crystal & symmetry & method & bulk modulus K [GPa] \\
\hline
TaNiCo2 & P4/mmm & PET-OMat-S (machine-learned potential) & 221 \\